First-principles data

compound; case; method; remark; XPS chemical shift ΔE_b of the In 3d level relative to its mean in the defect-free film [eV]
InGaZnO₄ with an amorphous structure; "In atom (neighbours O at 2.13, 2.13, 2.14 and 2.16 Å; H at 1.78 Å; nearest metal Zn at 2.99 Å; 1.78 Å from the defect) at an O vacancy holding two H (charge 0; as two H on metals; the missing O was bonded to 1 In, 1 Ga and 1 Zn; nearest metals Ga at 1.9 Å, Zn at 2.3 Å, In at 2.5 Å, Ga at 2.8 Å and Ga at 3.1 Å)"; r2SCAN ΔSCF; "not checked against measurements; a learned potential made the glass; includes a lasting rearrangement of the glass"; 0.21